Computed values

| compound | case | method | remark | result |
|---|---|---|---|---|
| a-In-Ga-O (cation ratio In:Ga = 1:2) | O atom (bonded to 2 In and 2 Ga; 3.88 Å from the defect) at an O vacancy holding one H (charge +1; as H on metal; the missing O was bonded to 3 In and 1 Ga; nearest metals Ga at 1.9 Å, In at 2.1 Å, In at 2.3 Å, In at 2.7 Å and In at 3.6 Å) | HSE06 on r2SCAN geometries | such values missed their lab check; a learned potential made the glass; the sign means little, as η is near 1 | C_Q(¹⁷O) 2.93 MHz |
| a-Ga-Zn-O (cation ratio Ga:Zn = 2:1) | O atom (bonded to 3 Ga; 2.96 Å from the defect) at interstitial H (charge +1; as a hydroxyl; nearest metals Zn at 2.4 Å, Ga at 2.4 Å, Ga at 2.6 Å, Zn at 2.6 Å and Ga at 2.8 Å) | LAK on r2SCAN geometries | such values missed their lab check; a learned potential made the glass; includes a lasting rearrangement of the glass; the sign means little, as η is near 1 | C_Q(¹⁷O) 4.98 MHz |
| amorphous In-Ga-Zn oxide (In:Ga:Zn = 5:1:3) | O atom (bonded to 1 In and 2 Ga; 1.82 Å from the defect) at interstitial H (charge -1; as a hydroxyl; nearest metals Zn at 2.6 Å, In at 2.6 Å, Ga at 2.6 Å, Zn at 2.6 Å and Ga at 2.7 Å) | DFT-r2SCAN | such values missed their lab check; a learned potential made the glass; it may ionize in a larger cell; metals trap two of the electrons, and in HSE06 such forms are almost never as stable as charge +1; includes a lasting rearrangement of the glass | C_Q(¹⁷O) 4.85 MHz; quadrupolar asymmetry parameter ηQ 0.66 |
| amorphous InGaZnO_x (In/Ga/Zn molar ratio 2/1/3) | O atom (bonded to 1 In, 1 Ga and 2 Zn; 2.69 Å from the defect) at an O vacancy holding two H (charge 0; as two H on metals; the missing O was bonded to 3 In and 1 Zn; nearest metals In at 2.0 Å, Zn at 2.3 Å, In at 2.5 Å, In at 2.5 Å and Zn at 2.6 Å) | HSE06 on r2SCAN geometries | such values missed their lab check; a learned potential made the glass | C_Q(¹⁷O) -2.62 MHz |